First-principles data

Compound	System	Functional	Remark	log10(kf/s⁻¹) with zero-point energy correction at 125 °C	log10(kf/s⁻¹) with zero-point energy correction at 400 °C	Decadic logarithm of the ZPVE-corrected rate constant of the reverse reaction in s⁻¹ at 125 °C	Decadic logarithm of the ZPVE-corrected rate constant of the reverse reaction in s⁻¹ at 400 °C
•Si≡(Ge,O,Si) dangling bond near the interface of the HfO2/SiO2/Si0.5Ge0.5(001) stack with the Si0.5Ge0.5 strained to Si	0.7 Å into the Si0.5Ge0.5 from interface 1, the upper (001) face of Si0.5Ge0.5 against SiO2, total charge +1, reaction: Si-H + H in a bond of the channel → bare Si + H2	r2SCAN + transition-state theory with a kT/h prefactor	one path at one site in one model; the same calculation in HSE06 missed its lab check	4.1	7.9	3.9	7.8